Calculated properties

| compound | functional | remark | result |
|---|---|---|---|
| amorphous Fe51Co34B15 (at.%) | r2SCAN | a learned potential made the glass | harmonic specific heat at 500 K 0.473 J/g·K; harmonic specific heat at 600 K 0.481 J/g·K |
| amorphous HfO2–ZrO2–TiO2 (56 mol% HfO2, 39 mol% ZrO2, 5 mol% TiO2) | r2SCAN+rVV10 | a learned potential made the glass | harmonic specific heat at 100 K 0.135 J/g·K; harmonic specific heat at 150 K 0.205 J/g·K; harmonic specific heat at 200 K 0.261 J/g·K; harmonic specific heat at 250 K 0.303 J/g·K; harmonic specific heat at 300 K 0.333 J/g·K; harmonic specific heat at 400 K 0.372 J/g·K |
| amorphous (Al2O3)0.299(ZnO)0.507(In2O3)0.194 | r2SCAN+rVV10 | a learned potential made the glass | harmonic specific heat at 500 K 0.608 J/g·K; harmonic specific heat at 600 K 0.631 J/g·K |
| amorphous Ge9As15Te56S20 (at.%) | r2SCAN+rVV10 | a learned potential made the glass | harmonic specific heat at 100 K 0.190 J/g·K; harmonic specific heat at 150 K 0.219 J/g·K; harmonic specific heat at 200 K 0.234 J/g·K; harmonic specific heat at 250 K 0.242 J/g·K; harmonic specific heat at 300 K 0.247 J/g·K; harmonic specific heat at 400 K 0.253 J/g·K |
| amorphous (ZnO)0.403(Ga2O3)0.195(In2O3)0.148(ZrO2)0.255 | r2SCAN+rVV10 | a learned potential made the glass | harmonic specific heat at 500 K 0.521 J/g·K; harmonic specific heat at 600 K 0.537 J/g·K |
| amorphous Si0.87B0.13O1.16N0.52 | r2SCAN+rVV10 | a learned potential made the glass; the cells have voids | harmonic specific heat at 100 K 0.229 J/g·K; harmonic specific heat at 150 K 0.382 J/g·K; harmonic specific heat at 200 K 0.517 J/g·K; harmonic specific heat at 250 K 0.633 J/g·K; harmonic specific heat at 300 K 0.733 J/g·K; harmonic specific heat at 400 K 0.886 J/g·K |
| amorphous Si-La-Al-O-N (cation ratio Si:La:Al = 65:30:5, N/(N+O) = 0.19) | r2SCAN+rVV10 | a learned potential made the glass | harmonic specific heat at 500 K 0.625 J/g·K; harmonic specific heat at 600 K 0.659 J/g·K |
| amorphous Ge29Te71 (at.%) | r2SCAN+rVV10 | a learned potential made the glass | harmonic specific heat at 100 K 0.178 J/g·K; harmonic specific heat at 150 K 0.200 J/g·K; harmonic specific heat at 200 K 0.209 J/g·K; harmonic specific heat at 250 K 0.214 J/g·K; harmonic specific heat at 300 K 0.217 J/g·K; harmonic specific heat at 400 K 0.220 J/g·K |
| amorphous Fe67Zr15Cu6Si12 (at.%) | r2SCAN | a learned potential made the glass; some cells are partly ordered | harmonic specific heat at 100 K 0.236 J/g·K; harmonic specific heat at 150 K 0.315 J/g·K; harmonic specific heat at 200 K 0.356 J/g·K; harmonic specific heat at 250 K 0.379 J/g·K; harmonic specific heat at 300 K 0.393 J/g·K; harmonic specific heat at 400 K 0.407 J/g·K |
| amorphous In2O3–SnO2 (63.9 mol% In2O3, 36.1 mol% SnO2) | r2SCAN+rVV10 | a learned potential made the glass | harmonic specific heat at 100 K 0.164 J/g·K; harmonic specific heat at 150 K 0.237 J/g·K; harmonic specific heat at 200 K 0.292 J/g·K; harmonic specific heat at 250 K 0.333 J/g·K; harmonic specific heat at 300 K 0.362 J/g·K; harmonic specific heat at 400 K 0.398 J/g·K |
| amorphous (Al2O3)0.61(La2O3)0.27(Nb2O5)0.12 | r2SCAN+rVV10 | a learned potential made the glass | harmonic specific heat at 500 K 0.620 J/g·K; harmonic specific heat at 600 K 0.646 J/g·K |
| amorphous Ge31Sb7Te32Se30 (at.%) | r2SCAN+rVV10 | a learned potential made the glass | harmonic specific heat at 100 K 0.194 J/g·K; harmonic specific heat at 150 K 0.225 J/g·K; harmonic specific heat at 200 K 0.239 J/g·K; harmonic specific heat at 250 K 0.246 J/g·K; harmonic specific heat at 300 K 0.250 J/g·K; harmonic specific heat at 400 K 0.255 J/g·K |
| amorphous Fe73Co15B12 (at.%) | r2SCAN | a learned potential made the glass; some cells are partly ordered | harmonic specific heat at 500 K 0.468 J/g·K; harmonic specific heat at 600 K 0.475 J/g·K |
| amorphous Si41Se59 (at.%) | r2SCAN+rVV10 | a learned potential made the glass | harmonic specific heat at 500 K 0.408 J/g·K; harmonic specific heat at 600 K 0.414 J/g·K |
| amorphous (Al2O3)0.488(SiO2)0.4(B2O3)0.112 | r2SCAN+rVV10 | a learned potential made the glass | harmonic specific heat at 100 K 0.247 J/g·K; harmonic specific heat at 150 K 0.414 J/g·K; harmonic specific heat at 200 K 0.560 J/g·K; harmonic specific heat at 250 K 0.682 J/g·K; harmonic specific heat at 300 K 0.782 J/g·K; harmonic specific heat at 400 K 0.929 J/g·K |
| amorphous Ge39Si11S50 | r2SCAN+rVV10 | a learned potential made the glass | harmonic specific heat at 100 K 0.274 J/g·K; harmonic specific heat at 150 K 0.359 J/g·K; harmonic specific heat at 200 K 0.411 J/g·K; harmonic specific heat at 250 K 0.444 J/g·K; harmonic specific heat at 300 K 0.465 J/g·K; harmonic specific heat at 400 K 0.489 J/g·K |
| amorphous (SnO2)0.591(Ga2O3)0.136(ZnO)0.273 | r2SCAN+rVV10 | a learned potential made the glass | harmonic specific heat at 100 K 0.177 J/g·K; harmonic specific heat at 150 K 0.262 J/g·K; harmonic specific heat at 200 K 0.329 J/g·K; harmonic specific heat at 250 K 0.379 J/g·K; harmonic specific heat at 300 K 0.415 J/g·K; harmonic specific heat at 400 K 0.462 J/g·K |
| amorphous Ti58Ca24W6Si12 (at.%) | r2SCAN | a learned potential made the glass; the alloy has partly unmixed | harmonic specific heat at 100 K 0.286 J/g·K; harmonic specific heat at 150 K 0.370 J/g·K; harmonic specific heat at 200 K 0.412 J/g·K; harmonic specific heat at 250 K 0.435 J/g·K; harmonic specific heat at 300 K 0.448 J/g·K; harmonic specific heat at 400 K 0.462 J/g·K |
| amorphous (Bi2O3)0.398(PbO)0.496(Ta2O5)0.105 | r2SCAN+rVV10 | a learned potential made the glass | harmonic specific heat at 100 K 0.131 J/g·K; harmonic specific heat at 150 K 0.168 J/g·K; harmonic specific heat at 200 K 0.195 J/g·K; harmonic specific heat at 250 K 0.214 J/g·K; harmonic specific heat at 300 K 0.227 J/g·K; harmonic specific heat at 400 K 0.243 J/g·K |
| amorphous Ge25Sb25Se50 | r2SCAN+rVV10 | a learned potential made the glass | harmonic specific heat at 100 K 0.207 J/g·K; harmonic specific heat at 150 K 0.242 J/g·K; harmonic specific heat at 200 K 0.258 J/g·K; harmonic specific heat at 250 K 0.266 J/g·K; harmonic specific heat at 300 K 0.271 J/g·K; harmonic specific heat at 400 K 0.276 J/g·K |
| amorphous (La2O3)0.667(ZrO2)0.217(HfO2)0.117 | r2SCAN+rVV10 | a learned potential made the glass | harmonic specific heat at 500 K 0.377 J/g·K; harmonic specific heat at 600 K 0.384 J/g·K |
| amorphous (SiO2)0.529(B2O3)0.257(Y2O3)0.213 | r2SCAN+rVV10 | a learned potential made the glass | harmonic specific heat at 100 K 0.240 J/g·K; harmonic specific heat at 150 K 0.364 J/g·K; harmonic specific heat at 200 K 0.465 J/g·K; harmonic specific heat at 250 K 0.549 J/g·K; harmonic specific heat at 300 K 0.618 J/g·K; harmonic specific heat at 400 K 0.723 J/g·K |
| amorphous (SiO2)0.883(P2O5)0.117 | r2SCAN+rVV10 | a learned potential made the glass | harmonic specific heat at 100 K 0.262 J/g·K; harmonic specific heat at 150 K 0.410 J/g·K; harmonic specific heat at 200 K 0.536 J/g·K; harmonic specific heat at 250 K 0.641 J/g·K; harmonic specific heat at 300 K 0.731 J/g·K; harmonic specific heat at 400 K 0.868 J/g·K |
| amorphous Si54B34C12 (density 2.315 g/cm³) | r2SCAN+rVV10 | a learned potential made the glass | harmonic specific heat at 500 K 1.05 J/g·K; harmonic specific heat at 600 K 1.10 J/g·K |
| amorphous (La2O3)0.454(SiO2)0.462(Al2O3)0.085 | r2SCAN+rVV10 | a learned potential made the glass | harmonic specific heat at 100 K 0.191 J/g·K; harmonic specific heat at 150 K 0.271 J/g·K; harmonic specific heat at 200 K 0.330 J/g·K; harmonic specific heat at 250 K 0.374 J/g·K; harmonic specific heat at 300 K 0.408 J/g·K; harmonic specific heat at 400 K 0.454 J/g·K |
| amorphous B5C90N5 (at.%, density 3.092 g/cm³) | r2SCAN+rVV10 | a learned potential made the glass | harmonic specific heat at 100 K 0.0559 J/g·K; harmonic specific heat at 150 K 0.165 J/g·K; harmonic specific heat at 200 K 0.316 J/g·K; harmonic specific heat at 250 K 0.488 J/g·K; harmonic specific heat at 300 K 0.663 J/g·K; harmonic specific heat at 400 K 0.978 J/g·K |
| amorphous Hf50Ba24Si18Zr8 oxynitride with 22% N | r2SCAN+rVV10 | a learned potential made the glass | harmonic specific heat at 100 K 0.140 J/g·K; harmonic specific heat at 150 K 0.198 J/g·K; harmonic specific heat at 200 K 0.243 J/g·K; harmonic specific heat at 250 K 0.277 J/g·K; harmonic specific heat at 300 K 0.303 J/g·K; harmonic specific heat at 400 K 0.337 J/g·K |
| amorphous Si59C30H11 at 2.535 g/cm³ | r2SCAN+rVV10 | a learned potential made the glass | harmonic specific heat at 500 K 0.986 J/g·K; harmonic specific heat at 600 K 1.04 J/g·K |
| amorphous (SiO2)0.729(B2O3)0.105(GeO2)0.166 | r2SCAN+rVV10 | a learned potential made the glass; the cells have voids | harmonic specific heat at 500 K 0.907 J/g·K; harmonic specific heat at 600 K 0.968 J/g·K |
| amorphous Fe71Ta20C9 (at.%) | r2SCAN | a learned potential made the glass | harmonic specific heat at 100 K 0.176 J/g·K; harmonic specific heat at 150 K 0.233 J/g·K; harmonic specific heat at 200 K 0.264 J/g·K; harmonic specific heat at 250 K 0.282 J/g·K; harmonic specific heat at 300 K 0.294 J/g·K; harmonic specific heat at 400 K 0.306 J/g·K |
| amorphous (ZrO2)0.62(BaO)0.38 | r2SCAN+rVV10 | a learned potential made the glass | harmonic specific heat at 500 K 0.444 J/g·K; harmonic specific heat at 600 K 0.456 J/g·K |
| amorphous Mo72B28 (at.%) | r2SCAN | a learned potential made the glass | harmonic specific heat at 500 K 0.323 J/g·K; harmonic specific heat at 600 K 0.329 J/g·K |